DFT results

Task: estimate the PBEsol + non-self-consistent spin-orbit coupling on rescaled r2SCAN geometries result for a free-standing 0.39 nm thick (101) film of Ta2Si (space group I4/mcm) (6 atomic layers, both faces Ta-terminated and cut 0.34 Å above the next Si layer, 300 K, current along [010]) (remark: not checked against measurements).
Answer: G$_{ball}$/W 3.15 G₀/nm, conductance per unit cross-section in the ballistic limit 0.626 ×10¹⁵ S/m², Sharvin conductance per unit area relative to the bulk value 2.43 and ratio of electrical conductivity to that of the bulk for a common constant relaxation time 2.58

Task: estimate the PBEsol + non-self-consistent spin-orbit coupling on rescaled r2SCAN geometries result for a free-standing 0.99 nm thick (010) film of ZrSi$_{2}$ (space group Cmcm, #63) (6 atomic planes, Si termination top and bottom, bulk-truncated d$_{12}$(Si–Zr) = 2.14 Å, 300 K, I ∥ [001]) (remark: not checked against measurements).
Answer: G$_{ball}$/W (ΔE$_{F}$ = -0.2 eV) 10.5 G₀/nm, G$_{ball}$/W (ΔE$_{F}$ = -0.1 eV) 11.1 G₀/nm, G$_{ball}$/W (ΔE$_{F}$ = +0.1 eV) 8.54 G₀/nm and G$_{ball}$/W (ΔE$_{F}$ = +0.2 eV) 7.17 G₀/nm

Task: estimate the PBEsol on rescaled r2SCAN geometries result for a free-standing 3.95 nm thick (111) film of Rh (space group Fm$\bar{3}$m, #225) (18 atomic layers thick, [10$\bar{1}$] transport direction, T = 300 K) (remark: not checked against measurements; functionals differ widely on its moments).
Answer: G$_{ball}$/W 94.2 G₀/nm, conductance per unit cross-section in the ballistic limit 1.86 ×10¹⁵ S/m², Sharvin conductance per unit area relative to the bulk value 0.799 and ratio of electrical conductivity to that of the bulk for a common constant relaxation time 0.667

Task: estimate the r2SCAN result for a free-standing 0.43 nm thick (10-11) film of TaSi$_{2}$ (space group P6$_{2}$22, #180) (11 atomic planes, both surfaces truncated at the Si plane 0.67 Å above the next Si plane, current in the [1$\bar{2}$10] direction at 300 K) (remark: not checked against measurements; magnetic here, unlike the bulk, perhaps spuriously; functionals differ widely on its moments; very sensitive to the Fermi level).
Answer: G$_{ball}$/W 1.18 G₀/nm, conductance per unit cross-section in the ballistic limit 0.213 ×10¹⁵ S/m², Sharvin conductance per unit area relative to the bulk value 0.572, ratio of electrical conductivity to that of the bulk for a common constant relaxation time 0.339 and percentage of ballistic conductance carried by majority-spin electrons 48 %